gaseous Co(CO)2(NO)(NH3) (name: amminedicarbonyl(nitrosyl)cobalt) was studied in G0W0@ωB97X-D3(BJ)//ωB97X-D3(BJ) (remark: not checked against measurements; spin-contaminated), where its BE of occupied level 19 (levels counted from the highest, degeneracies grouped) equals 19.9 eV, its BE of occupied level 20 (levels counted from the highest, degeneracies grouped) equals 21.6 eV, its BE of occupied level 21 (levels counted from the highest, degeneracies grouped) equals 29.2 eV, its BE of occupied level 22 (levels counted from the highest, degeneracies grouped) equals 33.8 eV and its BE of occupied level 23 (levels counted from the highest, degeneracies grouped) equals 34.7 eV. Within HSEsol, an yttrium-for-hafnium substitution next to an yttrium-for-hafnium substitution in HfSiO4 (space group I41/amd) (ground-state structure at each charge state q) (remark: not checked against measurements) is found to have a V_rel (q = -1, E_F = VBM) of 17.5 Å³ and an Ω_rel for q = -1 with E_F at the conduction-band minimum of 13.9 Å³. Within HSE06 ΔSCF on r2SCAN geometries, an O atom (neighbours Ga at 1.85 Å (which has 3 O), Ga at 1.89 Å (4 O), Ga at 1.90 Å (5 O); 2.15 Å from the defect) at an O vacancy holding one H (charge +1; as H on metal; the missing O was bonded to 3 Ga; nearest metals Ga at 1.7 Å, Ga at 1.9 Å, Ga at 2.4 Å, Ga at 3.6 Å and Ga at 3.8 Å) in a-InGaZnO (In:Ga:Zn = 1:4:1) (remark: not checked against measurements; a learned potential made the glass; without the cell's charged background, about 0.2 eV higher per unit of positive charge) is found to have a core-electron binding energy shift ΔCEBE of O 1s from the O mean in the defect-free film of 0.53 eV. Within r2SCAN with a full core hole, an O atom (neighbours Ga at 1.85 Å (which has 4 O), Zn at 1.92 Å (4 O), In at 2.06 Å (4 O); 3.03 Å from the defect) at an O vacancy (charge 0; the missing O was bonded to 1 In, 1 Ga and 1 Zn; nearest metals Ga at 1.7 Å, Zn at 1.7 Å, In at 2.9 Å, Ga at 3.1 Å and Ga at 3.2 Å) in a-InGaZnO (In:Ga:Zn = 1:2:1) (broadening of 1 eV, energy axis shifted so the ZnO peak matches experiment) (remark: not checked against measurements; a learned potential made the glass; includes a lasting rearrangement of the glass) is found to have an absolute height of the 1st of 4 peaks in the oxygen K-edge absorption spectrum of 0.91 Mb, a X-ray absorption cross-section σ at the 2nd of 4 O K-edge peaks of 0.90 Mb, an O K-edge XAS peak height (absolute cross section, 3rd of 4 peaks) of 0.65 Mb and an O K-edge NEXAFS peak height (absolute cross section, 4th of 4 peaks) of 0.44 Mb. Within DFT-HSE06, C on O's site next to Sr on Zr's site in monoclinic ZrO2 (space group P21/c) (charge -1, spin 1/2, on the O site with 3 Zr at a mean 2.09 Å, about C1 symmetry, nucleus: Zr with 7 O at 2.05 to 2.27 Å, 3.13 Å from the atom with the most spin) (remark: the sign means little, as η is near 1) is found to have a C_Q(⁹¹Zr) of -24.5 MHz and a quadrupole asymmetry parameter of 0.92. the anatase polymorph of TiO2 doped substitutionally with 1 Gd (for Ti) and interstitially with 1 H per 16 formula units (relaxed to zero stress, lowest-energy configuration sampled) was studied in r2SCAN+rVV10 (remark: this method missed its lab check; the rutile cell can't hold a distortion that may lower it; these methods wrongly put other TiO2 phases below rutile), where its energy difference ΔE relative to the rutile structure equals 7.5 meV per formula unit. Within r2SCAN with semicore states, an O atom (bonded to 3 Ga at 1.84 to 2.02 Å) in amorphous ternary oxide containing indium and gallium in a mole ratio of 1 to 5 (defect-free quenched configuration #3) (remark: such values missed their lab check; a learned potential made the glass) is found to have a ¹⁷O C_Q of 3.93 MHz. Within r2SCAN molecular dynamics, one impact of a neutral 25 eV He atom on Si(100)-(2×1) with Cl-saturated dimers (1 Cl on each dimer Si) (perpendicular incidence, target point 0.1 Å from the highest Si, line 0.75 Å from Cl lying 1.9 Å above the top and 0.10 Å from Si lying at the top, substrate at 0 K, depth zero at the host's highest atom and negative above it) (remark: one trajectory, not a mean) is found to have a total kinetic energy of the slab atoms after 13.4 fs of 2.95 eV, a total kinetic energy of the slab atoms after 15.9 fs of 3.51 eV, a total kinetic energy of the slab atoms after 26.3 fs of 5.22 eV, a total kinetic energy of the slab atoms after 29.4 fs of 7.10 eV, a total kinetic energy of the slab atoms after 38.7 fs of 9.10 eV and a total kinetic energy of the slab atoms after 49.1 fs of 8.11 eV. Within DFT-HSE06, an As vacancy near the interface of Al2O3 on As-terminated In0.5Ga0.5As(001) (3.8 Å deep in In0.5Ga0.5As, measured from interface 1 (upper As-terminated (001) face of In0.5Ga0.5As against Al2O3), 2 Ga + 2 In neighbours) (remark: one site in one model; includes a wider rearrangement of the stack; not converged with the cell's size; this method missed its lab check; includes rebonding) is found to have a ΔQ (+1/-1) of 20.0 amu^½ Å. The adsorbed product of the step ZrCp(NMe2)3 → Zr(C5H5)(NMe2)2* + NMe2* on clean monoclinic HfO2(-111) surface (adsorbed at a surface density of 0.76 × 10¹⁴ per cm²) was studied in r2SCAN on r2SCAN+rVV10 geometries (remark: the product may have lower forms), where its ΔVL on adsorption with respect to the adsorbate-free substrate equals -0.93 eV. An O atom (neighbours Ga at 1.83 Å (which has 4 O), Zn at 1.89 Å (3 O), Zn at 2.06 Å (4 O); 3.32 Å from the defect) at an O vacancy (charge 0; the missing O was bonded to 2 Ga and 1 Zn; nearest metals Ga at 1.2 Å, Ga at 1.5 Å, Zn at 2.7 Å, Ga at 3.5 Å and Zn at 3.6 Å) in amorphous ternary oxide containing gallium and zinc in a mole ratio of 2 to 1 was studied in LAK ΔSCF on r2SCAN geometries (remark: not checked against measurements; a learned potential made the glass; includes a lasting rearrangement of the glass), where its core-electron binding energy shift ΔCEBE of O 1s from the O mean in the defect-free film equals -0.51 eV. Within BEEF-vdW on rescaled rev-vdW-DF2 geometries, an isolated Sn impurity on an outermost-layer site of the (100) surface of ferromagnetic Ni (remark: the same calculation in rev-vdW-DF2 missed its lab check on pure metals) is found to have a substitutional formation energy of Sn on the Ni site relative to α-Sn and ferromagnetic bulk Ni of -1.63 eV and an impurity segregation energy, E(this site) − E(same site type 5.2 Å deep) of -1.51 eV. Within PBEsol ΔSCF on r2SCAN+rVV10 geometries, a surface Pt atom (bonded to 9 Pt, and to O of the adsorbate; level with the adsorbate-free surface's top heavy atom) beside intact adsorbed MeOH on Pt(111) (clean surface) (adsorbed at a surface density of 0.94 × 10¹⁴ per cm²) is found to have a Pt 4f7/2 core-level binding energy (CLBE, Fermi-level reference, aligned to one measured peak) of 70.96 eV and a Pt 4f7/2 core-level shift with respect to the substrate line of -0.10 eV. An O atom (bonded to 1 Ga and 3 Zn; 3.28 Å from the defect) at interstitial H (charge -1; as a hydroxyl; nearest metals Zn at 2.4 Å, Zn at 2.5 Å, Zn at 2.6 Å, Zn at 2.6 Å and Zn at 2.8 Å) in amorphous ternary oxide containing gallium and zinc in a mole ratio of 1 to 5 was studied in HSE06 on r2SCAN geometries (remark: such values missed their lab check; a learned potential made the glass; it may ionize in a larger cell; metals trap two of the electrons, and in HSE06 such forms are almost never as stable as charge +1; includes a lasting rearrangement of the glass), where its ¹⁷O C_Q equals -2.98 MHz. The [001] step on the (110) surface of Ir (space group Fm-3m) (no reconstruction, monolayer-high, from the (320) vicinal surface with 6.8 Å wide terraces) was studied in LDA on rescaled PBEsol geometries (remark: the same calculation in r2SCAN+rVV10 missed its lab check), where its energy to form one repeat length of step edge equals 329 meV and its ledge energy per unit length equals 85.9 meV/Å. Within PBEsol at r2SCAN's lattice, a silicon-for-gallium substitution next to an iron-for-gallium substitution in wurtzite GaN (space group P63mc) (charge 0, C1 symmetry, local vibrational mode: the 2nd highest of 8, mainly a stretch of N-Si) (remark: may lie within the host's longitudinal optical band) is found to have a mode frequency (harmonic) of 747 cm-1.